Calculated properties

PBEsol predicts that ScCu$_{2}$InO$_{4}$ in #12 (+1% strain applied along the [001] axis) has a mean transverse strain of -0.248 %.

PW91 predicts that a sheet of MoReSe4 has a density of states within about 0.2 eV of the Fermi level of 0.484 states/eV per atom.

PBE+D3 predicts that Hg3STe2 in P3m1 (-0.75% uniaxial strain along [0001]) has a lowest optical phonon at the zone centre (negative if imaginary) of 12.16 cm⁻¹.

PBEsol gives AuCu3Sb4 in P2/m a density of states within about 0.2 eV of the Fermi level of 0.415 states/eV per atom.

Stillinger-Weber (force field) gives Zn$_{2}$STe in #160 (+2.25% strain applied along the [0001] axis) a volume of 24.6 Å³ per atom.

PBE gives Ga$_{4}$Se$_{3}$S in #156 a mean electron mass of 0.14 electron masses.

PBE gives Co$_{2}$PtPd in #65 (magnetic moments reversed on every other (010) plane) a density of states within about 0.4 eV of the Fermi level of 1.430 states/eV per atom and a largest spin moment on one atom of 1.924 μB.

GLLB-SC gives Mo$_{2}$SeTe$_{3}$ in #156 (+1.5% strain applied along the [11$\bar{2}$0] axis) a theoretical smallest direct gap of 1.008 eV.